First-principles data

[HSE12] Pt4S2SeOTe4 (Cm) (remark: doubtful: it includes the strain energy of another functional's geometry): ΔH_mix relative to Pt2SSeTe2 (P3m1) and Pt2SOTe2 (P3m1) = 9.701 meV per atom